Computed values

r2SCAN meta-GGA gives Cr on Os's site at the I2 stacking fault on (0001) in Os (space group P63/mmc) a Bader charge of Cr (on the site nearest the fault plane) of 0.97 e, a distance from Cr to its nearest atom (on the site nearest the fault plane) of 2.674 Å, a Bader charge of Cr (far from the fault) of 0.95 e, a distance from Cr to its nearest atom (far from the fault) of 2.652 Å and a relaxation volume (far from the fault) of -1.8 Å³.
r2SCAN meta-GGA gives Cr migration by the interstitial mechanism in NiSi (space group Pnma) (axes b < a < c) a Bader charge of Cr (at the transition state) of 0.60 e, a magnetic moment of Cr (at the transition state) of 2.64 μB, a relaxation volume (at the transition state) of 22.2 Å³, a shortest Cr-Ni distance (at the transition state) of 2.24 Å and a shortest Cr-Si distance (at the transition state) of 2.32 Å.
r2SCAN meta-GGA predicts that Cr diffusing by the vacancy mechanism in Al$_{2}$Au (space group Fm$\bar{3}$m, No. 225) (Al-site substitutional–vacancy pair, vacancy also on the Al site) has a Bader charge of Cr (in the lowest state) of 0.62 e, a magnetic moment of Cr (in the lowest state) of 3.37 μB, a relaxation volume (in the lowest state) of -3.8 Å³, a shortest Cr-Al distance (in the lowest state) of 2.66 Å and a shortest Cr-Au distance (in the lowest state) of 2.85 Å.